{"formula": "orthorhombic MnFePtNi5", "sg": "Pmm2", "xc": "PBE", "density of states within about 0.4 eV of the Fermi energy [states/eV per atom]": 0.792, "spin polarization P close to the Fermi level [%]": -28.06, "largest local magnetic moment (spin contribution) [μ_B]": 3.367}
{"formula": "Hg4Mg5ZnS4Te6", "sg": "Pm", "xc": "SevenNet-l3i5+D3(BJ) (machine-learned potential)", "formation energy from the elements [eV atom⁻¹]": -0.57}
{"formula": "trigonal InAlAsSb(11-20) surface", "sg": "P3m1", "case": "film thickness 8.5 Å", "xc": "PBEsol", "remark": "doubtful: it includes the strain energy of another functional's geometry", "γ_surf [J m-2]": 0.37}
{"formula": "orthorhombic Sc3CoC4", "sg": "Immm", "xc": "r²SCAN", "theoretical band gap [eV]": 0.00, "measured": "band gap = 0 eV (a metal, no gap)"}
{"formula": "trigonal cadmium germanium nitride (CdGeN2)", "sg": "P3m1", "xc": "MACE-MPA-0 (machine-learned potential)", "elastic constant C44 [GPa]": 29.72}
{"formula": "rhombohedral Mg2Zn5O7", "sg": "R3m", "case": "aluminum incorporated on the magnesium sublattice (AlMg) (site 2 of 2), substituted fraction x = 1/6", "xc": "r2SCAN+rVV10", "ΔE_sub [eV]": -0.02}
{"formula": "trigonal LiAg2(0001) surface", "sg": "P-3m1", "case": "film thickness 13.7 Å", "xc": "optB88-vdW", "density of states within about 0.2 eV of the Fermi energy [states/eV per atom]": 0.295}
{"formula": "L10 AuCu(110) surface", "sg": "P4/mmm", "case": "film thickness 12.0 Å", "xc": "PBEsol", "average nearest-neighbor distance [Å]": 2.663, "film thickness (nucleus to nucleus) [Å]": 10.07, "shortest interatomic distance [Å]": 2.638}
{"formula": "S phase (MgCuAl2)", "case": "(001)-oriented surface, film thickness 7.1 Å", "xc": "PET-OMat-S (machine-learned potential)", "γ_surf [J m-2]": 1.36}
{"formula": "orthorhombic HfTiCSi", "sg": "Pmc2_1", "case": "boron incorporated on the carbon sublattice (BC), substituted fraction x = 1/8", "xc": "optB88-vdW", "remark": "doubtful: it includes the strain energy of another functional's geometry", "ΔE_sub [eV]": -1.24}
{"formula": "hexagonal BaMg2", "sg": "P6_3/mmc", "xc": "LDA", "cell length a [Å]": 6.452, "c [Å]": 10.28, "ρ_calc [g cm⁻³]": 3.331, "average nearest-neighbor distance [Å]": 3.323, "shortest interatomic distance [Å]": 3.141, "measured": "a = 6.65, c = 10.68 Å (C14)"}
{"formula": "monoclinic Mg2Zn6S6SeTe", "sg": "Cm", "xc": "PBE", "formation energy from the elements [eV atom⁻¹]": -0.84}
{"formula": "tetragonal TiWRh2(110) surface", "sg": "P4/mmm", "case": "film thickness 3.9 Å", "xc": "r²SCAN", "remark": "doubtful: it includes the strain energy of another functional's geometry", "γ_surf [J m-2]": 2.40}
{"formula": "rhombohedral TiRuV2O6", "sg": "R3", "xc": "revPBE", "remark": "doubtful: it includes the strain energy of another functional's geometry", "formation energy from the elements [eV atom⁻¹]": -2.03}
{"formula": "monoclinic CdGaAlTe4", "sg": "C2", "xc": "HSE06+D3(BJ)", "theoretical band gap [eV]": 2.09}
{"formula": "hexagonal pentatitanium trisilicide (Ti5Si3)", "sg": "P6_3/mcm", "case": "gallium incorporated on the silicon sublattice (GaSi), substituted fraction x = 1/12", "xc": "revPBE", "remark": "doubtful: it includes the strain energy of another functional's geometry", "ΔE_sub [eV]": 0.91}
{"formula": "CsCl-type LiPb", "xc": "r²SCAN", "theoretical band gap [eV]": 0.00}
{"formula": "orthorhombic WSiGe", "sg": "Pmmn", "case": "aluminum incorporated on the germanium sublattice (AlGe), substituted fraction x = 1/8", "xc": "PBE", "cell length a [Å]": 3.279, "unit-cell parameter b [Å]": 8.077, "c [Å]": 6.580, "⟨dNN⟩ (dopant site, 10-fold coordination) [Å]": 2.702, "relative change in volume per atom [%]": -0.168}
{"formula": "CdSn5O6", "sg": "Pmm2", "xc": "r2SCAN+rVV10", "remark": "doubtful: it includes the strain energy of another functional's geometry", "formation energy from the elements [eV atom⁻¹]": -1.37}
{"formula": "lonsdaleite (carbon)", "sg": "P6_3/mmc", "case": "(10-10)-oriented surface, 13.1-Å-thick slab passivated with hydrogen", "xc": "r²SCAN", "ionization potential [eV]": 2.94}
{"formula": "monoclinic Ga3Al2PSbAs3", "sg": "Cm", "xc": "PBE+D3", "remark": "doubtful: it includes the strain energy of another functional's geometry", "mixing energy relative to Ga3Al2PAs4 and Ga3Al2PSb4 in the Cm structure [meV per atom]": 19.94}
{"formula": "monoclinic Cd3HgMgSe5", "sg": "Cm", "xc": "PET-OMat-S (machine-learned potential)", "volume per atom [Å³ per atom]": 29.5}
{"formula": "Ga2AlAsSb2", "sg": "Imm2", "case": "(010) surface, 8.6 Å film", "xc": "PBE", "ionization potential [eV]": 4.69}
{"formula": "monoclinic Ta3Ge5Si", "sg": "C2", "xc": "CHGNet 0.3.0 (machine-learned potential)", "volume per atom [Å³ per atom]": 16.1}